Q: What does r2SCAN give for bulk ZnO (P63mc) in which scandium occupies 2.78% of the zinc positions (impurity density 1.2×10²¹ cm⁻³) (neutral dopants in a periodic supercell, lattice constants fixed at the undoped r2SCAN values, 3m site symmetry) (remark: not checked against measurements)?
A: The mean nearest-neighbor distance of Sc is 1.992 Å, the shortest nearest-neighbor distance of Sc is 1.989 Å, the longest nearest-neighbor distance of Sc is 2.001 Å, the displacement of Sc from the lattice site is 0.04 Å and the mean nearest-neighbor distance of the replaced atom in the undoped host is 1.973 Å.